First-principles data

At the ωB97X-D3(BJ) level, the insertion channel of the gas-phase SiH₂ + SiCl₄ reaction leading to SiH₂ClSiCl₃ shows a product Si-Cl distance for the bond that was broken of 3.51 angstrom, a Si–Cl Mayer bond order in the product (broken bond) of 0.02, a Si-Si distance (new bond in the product) of 2.32 Å, a Si-Si Mayer bond order (new bond in the product) of 0.91, a r_Si–Cl (new bond, product geometry) of 2.05 angstrom and a MBO(Si–Cl) for the new bond in the product of 1.15.

According to r2SCAN ΔSCF on r2SCAN+rVV10 geometries, a surface Cu atom (bonded to H and 9 Cu, and to Ge of the adsorbate; 0.1 Å above the adsorbate-free surface's top heavy atom; one of 2 alike) beside intact adsorbed GeH2 on pristine copper (111) substrate (coverage 1.14 per nm²) (remark: its lab check passed, but had no case like this; at best metastable, as a reacted form is lower) has a Cu 2p3/2 core-electron binding energy (CEBE) from EF on a scale anchored to one measured line of 932.94 eV, a Cu 2p3/2 core-level shift with respect to the substrate line of 0.14 eV, a Cu 2p3/2 core-level shift excluding final-state screening, relative to the same line of the substrate of 0.23 eV and a relaxation contribution to the Cu 2p3/2 chemical shift with respect to the substrate peak of -0.09 eV.